{"compound": "2H-AlN", "system": "interstitial carbon atom, q = +2", "method": "r²SCAN", "on-site force constant of C (softest direction) [eV/Å²]": 3.7, "on-site force constant of C (intermediate direction) [eV/Å²]": 4.4, "on-site force constant of C (stiffest direction) [eV/Å²]": 120}